W3MoMn8 (#156) | LDA (remark: doubtful: it includes the strain energy of another functional's geometry) | formation enthalpy: -0.14 eV atom⁻¹